{"formula": "wurtzite AlN with Ga on 16.7% of the cation sites", "case": "stress-free, one quasi-random Al40Ga8N48 cell", "xc": "r2SCAN+rVV10", "remark": "the same calculation in HSE06 missed its lab check", "computed band gap E_g (counting any defect levels) [eV]": 4.37}
{"formula": "the reaction Si2Cl6* → 2 SiCl3* on Si-terminated TiSi(210) (axes b < c < a)", "xc": "harmonic transition-state theory on optB88-vdW//rev-vdW-DF2", "remark": "the same calculation in rev-vdW-DF2 missed its lab check on barriers; DFT didn't follow the whole path", "200 °C forward rate constant, log10(k/s⁻¹)": 8.8, "300 °C forward rate constant, log10(k/s⁻¹)": 9.5, "400 °C forward rate constant, log10(k/s⁻¹)": 10.0, "log10 of the reverse rate coefficient in s⁻¹ per surface site at 300 °C, for unit coverages of the reacting species": -9.5, "log10 of the reactive sticking coefficient at 300 °C": 0.0}
{"formula": "clean Ru(0001) surface", "case": "reaction Ru(tmm)(CO)3 → C7H5O3Ru* + H* (by C-H scission; Ru(tmm)(CO)3 = tricarbonyl(trimethylenemethane)ruthenium) at a full inhibitor layer of hexanethiol (bound by HexSH → C6H13S* + ½ H2; 5.7 per nm²), supercell area 1.57 nm², p_gas = 10 Pa", "xc": "transition-state theory on r2SCAN+rVV10", "remark": "not checked against measurements; from a constrained structure, not a true saddle; the final products' energy is unknown; the inhibitors move aside, over an unknown barrier; with estimated vibrations", "log10 of the net rate per site in s⁻¹ at 150 °C, ignoring competing reactions": -40.6, "log10 of the net rate per site in s⁻¹ at 250 °C, ignoring competing reactions": -33.1, "log10 of the net rate per site in s⁻¹ at 350 °C, ignoring competing reactions": -28.0}
{"formula": "amorphous Si3N4 with 4.3 NH2 and 4.3 NH per nm²", "case": "reaction N-H* + Ru(tmm)(CO)3 → N-Ru(CO)3(tmm·H)* (Ru(tmm)(CO)3 = tricarbonyl(trimethylenemethane)ruthenium) at a full inhibitor layer of trichloro(propyl)silane (bound by Si(nPr)Cl3 + H* → SiC3H7Cl2* + HCl; 2.6 per nm²), 1.16 nm² cell, gas at 10 Pa", "xc": "transition-state theory on r2SCAN+rVV10", "remark": "not checked against measurements; a higher saddle may lie on the way; from a constrained structure, not a true saddle; its edge-sharing tetrahedra may be unusually reactive; one patch of a glass that a learned potential made; the product can fall back, so it assumes a further step that takes 1 s; the slab has a lower form; with estimated vibrations", "log10 of the net rate per site in s⁻¹ at 150 °C, ignoring competing reactions": -39.3, "log10 of the net rate per site in s⁻¹ at 250 °C, ignoring competing reactions": -34.4, "log10 of the net rate per site in s⁻¹ at 350 °C, ignoring competing reactions": -31.0}
{"formula": "amorphous In-Zn oxide (In:Zn = 1:5)", "case": "Zn atom (bonded to 5 O; 3.74 Å from the defect) at an O vacancy holding one H (charge +1; as H on metal; the missing O was bonded to 4 Zn; nearest metals Zn at 1.8 Å, Zn at 1.8 Å, Zn at 2.4 Å, Zn at 2.9 Å and Zn at 3.1 Å)", "xc": "r2SCAN meta-GGA", "remark": "not checked against measurements; a learned potential made the glass; without the cell's charged background, about 0.2 eV higher per unit of positive charge; with the core hole its sign may differ", "Zn 1s XPS binding energy shift (initial-state approximation) referenced to the mean of all Zn sites in the defect-free film [eV]": -0.24, "initial-state Zn 1s core-level shift (CLS) from the same atom's binding energy in the pristine structure [eV]": -0.05}
{"formula": "PSG with a 1:8 P:Si atomic ratio (modeled as Si₃₂P₄O₇₄)", "case": "reaction P=O + HF → P(F)-OH of one molecule with one P=O bond, mean value for 3 representative bonds", "xc": "r2SCAN+rVV10", "remark": "this method missed its lab check on reaction energies; the glass is a bond-switching model", "energy of reaction from the separated gas molecule and glass, negative when energetically favored [eV]": -0.03}
{"formula": "free-standing (100) slab of cubic (Fm-3m) ZrO₂ with 5 cation layers", "case": "unpassivated, symmetry enforced", "xc": "one-shot HSE06 on r2SCAN+rVV10 orbitals and geometries", "remark": "not checked against measurements", "ΔE_bulk of the parent phase relative to the m-phase (P21/c) [meV per cation]": 174.4}
{"formula": "hydroxylated rutile SnO2(110), with 4.7 terminal OH and 4.7 bridging OH per nm², after replacing 4.7 OH per nm² by Cl", "case": "surface unit cell of 1.29 nm²", "xc": "HSE06//r2SCAN+rVV10", "remark": "sensitive to the slab's thickness", "change in the vacuum level from the unmodified surface, with potentials aligned deep in the slab [eV]": 0.81}